First-principles data

DD-PBE0 gives an interstitial O2 molecule in amorphous InGaZnO4 of low density (4.75 g/cm³) (at a site beside a void where it rests at charge 0 as a triplet O2 molecule, with O bonded to no metal, and O bonded to no metal) (remark: a learned potential made the glass; not checked against measurements, and a related check on crystals missed; one site in one model) an E_CBM - E(2-/0) of 1.10 eV, an E_CBM - E(-/0) of 1.54 eV and an E_CBM - E(2-/-) of 0.66 eV.